chalcopyrite copper aluminium ditelluride; DFT (r2SCAN); formation energy: -0.42 eV per atom
monoclinic YCuW2O8 in P2/c; hybrid DFT (HSE06); formation energy: -2.29 eV per atom
monoclinic PdGeS3 in C2/m; hybrid DFT (HSE06); formation energy: -0.48 eV per atom
tetragonal CaPtSi3 in I4mm; DFT (r2SCAN); formation energy: -0.68 eV per atom
orthorhombic HfZnGaAl in Pmmm; DFT (r2SCAN); formation energy: -0.43 eV per atom
Nd4Cu3Sb4As4 in P-42m; DFT (r2SCAN); formation energy: -0.90 eV per atom
Na2BH4 in P3m1; DFT (r2SCAN); formation energy: -0.26 eV per atom
rhombohedral silyl rubidium in R3m; r2SCAN+rVV10; formation energy: -0.17 eV per atom
AgAu(SeO4)2 in P-1; r2SCAN+rVV10; formation energy: -0.48 eV per atom
BaPd3In2 in P6/mmm; DFT (r2SCAN); formation energy: -0.69 eV per atom
hexagonal LuAuIn in P-6m2; DFT (r2SCAN); formation energy: -0.70 eV per atom
KSrAs in P63/mmc; hybrid DFT (HSE06); formation energy: -0.86 eV per atom
TlLaCd2Se4 in P-3m1; DFT (r2SCAN); formation energy: -1.17 eV per atom
trigonal cadmium hydroxide bromide in P3m1; r2SCAN+rVV10; formation energy: -1.15 eV per atom
tetragonal Ca2Y5As5 in I4/mmm; DFT (r2SCAN); formation energy: -1.49 eV per atom
orthorhombic tungsten(IV) sulfide in Pnnm; r2SCAN+rVV10; formation energy: -0.53 eV per atom [expt.: WS2 (P63/mmc): formation enthalpy = -62 kcal/mol (298 K)]
tetragonal Y4Se5 in I4/m; DFT (r2SCAN); formation energy: -2.15 eV per atom
NaAlTe2 in I4/mcm; DFT (r2SCAN); formation energy: -0.83 eV per atom
trigonal RbLaAu2Hg2 in P-3m1; DFT (r2SCAN); formation energy: -0.54 eV per atom
rhombohedral strontium nitride chloride in R-3m; r2SCAN+rVV10; formation energy: -1.75 eV per atom
rhombohedral zinc metasilicate in R-3; r2SCAN+rVV10; formation energy: -2.45 eV per atom [expt.: ZnSiO3 (phase not stated): formation enthalpy = -1260 kJ/mol, or -2.612 eV/atom (298 K)]
hexagonal YNi4Be in P-6m2; r2SCAN+rVV10; formation energy: -0.33 eV per atom
rhombohedral Rb3WO3F3 in R3; DFT (r2SCAN); formation energy: -2.74 eV per atom
CdBe3Te4 in I-42m; vdW-DF3-opt2; formation energy: -0.34 eV per atom